r2SCAN gives a neutral yttrium monovacancy (V_Y) (next to 5 Bi and 1 Se) in Bi4Y5Se (#87) (supercell of 30 atoms) a mean outward relaxation of the nearest neighbours around the defect of -0.033 Å and a displacement d_max of the most displaced host atom of 0.148 Å.

r2SCAN predicts that a neutral copper-on-niobium antisite (Cu_Nb) in NbCu3S2Te2 (#35) (supercell of 32 atoms) has a displacement d_max of the most displaced host atom of 0.135 Å.

HSE06 gives a NbTiSc2Ge2(001) slab (#115) (22.0 Å thick layer) a WF of 2.79 eV.

r2SCAN+rVV10 predicts that a Cr2ReO6(100) slab (#136) (9.0 Å thick layer) (remark: doubtful: it includes the strain energy of another functional's geometry) has a surface formation energy of 1.95 J m-2.